According to DFT (PBEsol), polar orthorhombic (Pca21) ZrO2 with La on 6.25% of the cation sites and Cl on 3.12% of the anion sites (stress-free, one quasi-random Zr30La2O62Cl2 cell, single domain, axis 1 the long one and 3 along the polarization as counted from fluorite) (remark: not checked against measurements) has an elastic stiffness C11 of 323 GPa, an elastic stiffness C22 of 331 GPa, an elastic stiffness C33 of 318 GPa, an elastic stiffness C23 of 110 GPa, an elastic stiffness C13 of 94 GPa and an elastic stiffness C12 of 132 GPa. At the DFT (PBEsol) level, polar o-Hf0.25Zr0.75O2 with 6.25% of the cations replaced by Mg and 3.12% of the O sites left vacant as compensation (zero stress, single Zr23Hf7Mg2O62 SQS, single domain, axis 1 ∥ long axis, axis 3 ∥ P (fluorite reference)) (remark: not checked against measurements) shows an elastic stiffness C11 of 334 GPa, an elastic stiffness C22 of 364 GPa, an elastic stiffness C33 of 372 GPa, an elastic stiffness C23 of 127 GPa, an elastic stiffness C13 of 106 GPa and an elastic stiffness C12 of 136 GPa. At the r2SCAN+rVV10 level, polar orthorhombic (Pca21) ZrO2 with Sc on 12.5% of the cation sites and Mo on 6.25% of the cation sites (stress-free, one quasi-random Zr26Sc4Mo2O64 cell, single domain, axis 1 the long one and 3 along the polarization as counted from fluorite) (remark: not checked against measurements) shows an elastic stiffness C11 of 309 GPa, an elastic stiffness C22 of 349 GPa, an elastic stiffness C33 of 356 GPa, an elastic stiffness C23 of 110 GPa, an elastic stiffness C13 of 83 GPa and an elastic stiffness C12 of 110 GPa. At the DFT (LDA) level, wurtzite ZnS with Cd on 50% of the cation sites (stress-free, one quasi-random Zn24Cd24S48 cell, single domain) (remark: not checked against measurements) shows an elastic stiffness C11 of 110 GPa, an elastic stiffness C12 of 61 GPa, an elastic stiffness C13 of 51 GPa, an elastic stiffness C33 of 128 GPa and an elastic stiffness C44 of 22 GPa. According to DFT (r2SCAN), HfO2 in the polar orthorhombic Pca2_1 structure with Y replacing 12.5% and Ge replacing 6.25% of the cations, charge-balanced by vacancies on 3.12% of the O sites (zero stress, single Hf26Y4Ge2O62 SQS, single domain, axis 1 ∥ long axis, axis 3 ∥ P (fluorite reference)) (remark: not checked against measurements) has an elastic stiffness C11 of 318 GPa, an elastic stiffness C22 of 370 GPa, an elastic stiffness C33 of 365 GPa, an elastic stiffness C23 of 118 GPa, an elastic stiffness C13 of 95 GPa and an elastic stiffness C12 of 119 GPa. At the hybrid DFT (HSE06) level, the polar Pca2₁ phase of HfO2 with 6.25 cat.% Ca and 6.25 cat.% W (zero stress, single Hf28Ca2W2O64 SQS, single domain, axis 1 ∥ long axis, axis 3 ∥ P (fluorite reference)) (remark: not checked against measurements) shows an elastic stiffness C11 of 314 GPa, an elastic stiffness C22 of 387 GPa, an elastic stiffness C33 of 385 GPa, an elastic stiffness C23 of 122 GPa, an elastic stiffness C13 of 88 GPa and an elastic stiffness C12 of 116 GPa.